Computed values

We ran ωB97M-V//ωB97X-D3(BJ) on gaseous Zn(OEt)2 (name: diethoxozinc) and found that its change in the cation's energy on relaxing from the neutral's geometry is -0.35 eV.
When gaseous Ti(tBu)Cl3 (name: (tert-butyl)trichlorotitanium) is calculated with ωB97M-V//ωB97X-D3(BJ) (remark: the ion is at best metastable), the change in the cation's energy on relaxing from the neutral's geometry is -0.70 eV.
When gaseous CdS (name: cadmium monosulfide) is calculated with ωB97M-V//ωB97X-D3(BJ), the change in the cation's energy on relaxing from the neutral's geometry is -0.07 eV and the change in the anion's energy on relaxing from the neutral's geometry is -0.05 eV.
When gaseous CoCl2(OH2) (name: aquadichlorocobalt) is calculated with ωB97M-V//ωB97X-D3(BJ), the change in the cation's energy on relaxing from the neutral's geometry is -0.44 eV and the change in the anion's energy on relaxing from the neutral's geometry (the anion is in loosely held pieces) is -0.60 eV.
We ran ωB97M-V//ωB97X-D3(BJ) on gaseous CuHCl (name: chlorohydridocopper) and found that its change in the cation's energy on relaxing from the neutral's geometry (the cation is rearranged) is -3.69 eV and its change in the anion's energy on relaxing from the neutral's geometry is -0.01 eV.
When gaseous NbCl4(NHMe) (name: tetrachloro(methylamido)niobium) is calculated with ωB97M-V//ωB97X-D3(BJ) (remark: the ion is at best metastable), the change in the cation's energy on relaxing from the neutral's geometry is -1.20 eV.
We ran ωB97M-V//ωB97X-D3(BJ) on gaseous Si(NH2)3 (name: triamidosilicon) and found that its change in the cation's energy on relaxing from the neutral's geometry is -1.51 eV and its change in the anion's energy on relaxing from the neutral's geometry is -0.59 eV.
We ran ωB97M-V//ωB97X-D3(BJ) on gaseous AlCl(OH2) (name: aquachloroaluminium) and found that its change in the cation's energy on relaxing from the neutral's geometry is -0.78 eV.